Q: What does transition-state theory on HSE06-D3(BJ)//r2SCAN+rVV10 give for tricarbonyl(trimethylenemethane)ruthenium adsorbed on a full inhibitor layer of 2,2,6,6-tetramethyl-3,5-heptanedione (enol) (bound by Hthd + NH2* → C11H19O2* + NH3; 1.7 per nm²) on a-Si<sub>3</sub>N<sub>4</sub> surface bearing 4.3 NH<sub>2</sub> groups and 4.3 NH groups per nm² (1.16 nm² cell, gas at 10 Pa) (remark: not checked against measurements; one patch of a glass that a learned potential made; the slab has a lower form; with estimated vibrations)?
A: The base-10 logarithm of the equilibrium fractional coverage of the intact adsorbate at 250 °C, without reactions is -9.6.

Task: estimate the transition-state theory on ωB97M-V//r2SCAN+rVV10 result for H2 adsorbed on methylated amorphous SiO2 (a model of SiOCH), with 2.8 Si-CH3 and 1.4 OH per nm², carrying the product of O-H* + Ru(cymene)(chd) → O-Ru(cymene)(chd·H)* (1.45 nm² cell, gas at 10 Pa) (remark: not checked against measurements; one patch of a glass that a learned potential made; the slab may have a lower form).
Answer: base-10 logarithm of the equilibrium fractional coverage of the intact adsorbate at 250 °C, without reactions -7.6

Q: What does transition-state theory on r2SCAN+rVV10 give for TiCl4 adsorbed on a full inhibitor layer of (dimethylamino)trimethylsilane (bound by SiMe3(NMe2) → SiC5H14N* + ½ H2; 1.9 per nm²), less one molecule per cell, on bare Ru(0001) slab (1.57 nm² cell, gas at 10 Pa) (remark: not checked against measurements; with estimated vibrations)?
A: The base-10 logarithm of the equilibrium fractional coverage of the intact adsorbate at 250 °C, without reactions is 0.0.

Q: What does transition-state theory on r2SCAN+rVV10 give for tris(dimethylamino)silane adsorbed on a full inhibitor layer of aniline (bound by aniline → C6H6N* + ½ H2; 2.0 per nm²) on bare W(110) slab (1.48 nm² cell, gas at 10 Pa) (remark: not checked against measurements; its electronic state is in doubt; with estimated vibrations)?
A: The base-10 logarithm of the equilibrium fractional coverage of the intact adsorbate at 250 °C, without reactions is -5.8.

Task: estimate the transition-state theory on optB88-vdW//r2SCAN+rVV10 result for MoCl5 adsorbed on a full inhibitor layer of 1,2,4-triazole (bound by triazole → C2H3N3*; 2.6 per nm²) on bare Mo(110) (1.54 nm² cell, gas at 10 Pa) (remark: not checked against measurements; with estimated vibrations).
Answer: base-10 logarithm of the equilibrium fractional coverage of the intact adsorbate at 400 °C, without reactions 0.0

Q: What does transition-state theory on optB88-vdW//r2SCAN+rVV10 give for Mo(C6H6)2 adsorbed on a full inhibitor layer of acetic acid (bound by AcOH → C2H3O2* + ½ H2; 5.6 per nm²), less one molecule per cell, on clean TiN(100) surface (1.78 nm² cell, gas at 10 Pa) (remark: not checked against measurements; a structure isn't fully relaxed; with estimated vibrations)?
A: The base-10 logarithm of the equilibrium fractional coverage of the intact adsorbate at 250 °C, without reactions is -1.8.

Q: What does transition-state theory on ωB97M-V//r2SCAN+rVV10 give for isopropoxodimethylaluminium adsorbed on a full inhibitor layer of acetic acid (bound by AcOH + OH* → C2H3O2* + H2O; 5.4 per nm²) on non-crystalline Al<sub>2</sub>O<sub>3</sub> with 7.2 surface OH groups per square nanometer (1.11 nm² cell, gas at 10 Pa) (remark: not checked against measurements; one patch of a glass that a learned potential made; the reference layer relaxed to a lower form; the slab has a lower form; with estimated vibrations)?
A: The base-10 logarithm of the equilibrium fractional coverage of the intact adsorbate at 250 °C, without reactions is -4.4.